Crystal; Symmetry; Method; Result; lab value
PbFCl-type calcium chlorofluoride; -; HSE06; theoretical E_g (direct) 7.27 eV; -
Cr2RhO4; Fd-3m; r2SCAN+U; theoretical E_g (direct) 1.39 eV; -
Na2SiSe3; C2/m; HSE06; theoretical E_g (direct) 2.76 eV; -
YFO (YFeO3); Pnma; r2SCAN+rVV10; theoretical E_g (direct) 1.25 eV; band gap = 2.58 eV
SrGeTeO6; P312; HSE06; theoretical E_g (direct) 5.32 eV; -
LuTaO4; I41/a; r2SCAN; theoretical E_g (direct) 4.98 eV; -
Ba3Sn2O7; I4/mmm; HSEsol; "theoretical E_g (direct) 4.15 eV; theoretical E_g^SOC 3.80 eV; density 7.05 g/cm3; signed distance to the hull of all other phases (positive above) -1 meV/atom"; -
Rb2LiCoBr6; P-3m1; HSE06; theoretical E_g (direct) 2.74 eV; -
LuCdSbTe; P3m1; HSE06; "theoretical E_g (direct) 1.84 eV; density 7.00 g/cm3; signed distance to the hull of all other phases (positive above) 44 meV/atom"; -
Li3WO3F3; Cm; r2SCAN; theoretical E_g (direct) 1.91 eV; -
TlAgHgTe2; Pnma; HSE06; theoretical E_g (direct) 0.94 eV; -
BaBi2O6; P-31m; r2SCAN+rVV10; theoretical E_g (direct) 1.99 eV; optical gap = 1.93 eV (diffuse reflectance)